DFT results

VNi6Al in P4/mmm (pair: Al V) was studied in a learned potential, in random cells that it relaxed and DFT didn't, where its ordering energy ΔE_ord from a machine-learned interatomic potential, in cells optimised with that potential and not with DFT equals 8 meV/atom.